{"compound": "VSi2", "space_group": "P6222", "system": "interstitial Br, most stable site, Br takes a site of Si and pushes that atom out, Br next to 5 V and 9 Si, host Si displaced off the lattice sites", "method": "r2SCAN", "shortest Br-V distance [Å]": 2.52, "shortest Br-Si distance [Å]": 2.67, "distance of Br from the nearest ideal Si site (a vacated one) [Å]": 0.02}